Calculated properties

amorphous In-Ga-O with In:Ga = 1:1, O atom (bonded to 2 In and 1 Ga; 3.07 Å from the defect) at an O vacancy (charge 0; the missing O was bonded to 4 In; nearest metals In at 1.7 Å, In at 2.1 Å, In at 2.5 Å, In at 2.6 Å and Ga at 3.8 Å) | r2SCAN meta-GGA (remark: not checked against measurements; a learned potential made the glass; includes a lasting rearrangement of the glass; with the core hole its sign may differ) | initial-state O 1s core-level shift (CLS) from the mean O binding energy in the defect-free film -0.68 eV | initial-state oxygen 1s core-electron binding energy minus that of the same atom without the defect -0.30 eV
amorphous In-Ga-Zn-O (In:Ga:Zn = 4:2:3), O atom (bonded to 2 In and 2 Ga; 3.52 Å from the defect) at an O vacancy holding two H (charge +2; as one H on metal and a hydroxyl; the missing O was bonded to 3 In and 1 Zn; nearest metals In at 2.0 Å, Zn at 2.1 Å, In at 2.3 Å, In at 2.7 Å and Ga at 3.1 Å) | r2SCAN meta-GGA (remark: not checked against measurements; a learned potential made the glass; without the cell's charged background, about 0.2 eV higher per unit of positive charge; with the core hole its sign may differ) | initial-state O 1s core-level shift (CLS) from the mean O binding energy in the defect-free film 0.90 eV | initial-state oxygen 1s core-electron binding energy minus that of the same atom without the defect 0.08 eV